{"compound": "orthorhombic CoPd2Ni (110)", "space_group": "Pmm2", "system": "4.3 Å film", "method": "EAM (force field)", "surface energy [J/m2]": 1.61}
{"compound": "orthorhombic PdNiInSb (100)", "space_group": "Pmn21", "system": "7.3 Å film", "method": "r2SCAN+rVV10", "remark": "doubtful: it includes the strain energy of another functional's geometry", "surface energy [J/m2]": 1.30}
{"compound": "monoclinic ZrO2 (001)", "space_group": "P21/c", "system": "10.4 Å film", "method": "DFT-PBEsol", "surface energy [J/m2]": 1.52, "measured": "ZrO2 (monoclinic, P21/c): mean surface energy = 2.9 J/m² (surface enthalpy, hydrated surface, averaged over facets, calorimetry on nanoparticles)"}
{"compound": "orthorhombic Ta2VCN2 (010)", "space_group": "Amm2", "system": "9.0 Å film", "method": "MACE-MPA-0 (machine-learned potential)", "surface energy [J/m2]": 2.65}
{"compound": "Nb (001)", "system": "14.7 Å film", "method": "DFT-PBEsol", "surface energy [J/m2]": 2.63, "measured": "Nb (Im-3m): mean surface energy = 2.1 J/m² (high temperature, printed temperature unit doubtful)"}
{"compound": "MnS2", "space_group": "Pa-3", "system": "(001) surface, 10.9 Å film", "method": "SevenNet-0 (machine-learned potential)", "surface energy [J/m2]": 0.63}
{"compound": "hexagonal close-packed Pd (0001)", "system": "11.4 Å film", "method": "DFT-PBEsol", "surface energy [J/m2]": 1.57, "measured": "Pd (fcc, Fm-3m): mean surface energy = 2.1 J/m²"}
{"compound": "karrooite (MgTi2O5)", "system": "(001) facet, 10.1 Å film", "method": "DFT-PBE", "surface energy [J/m2]": 1.05}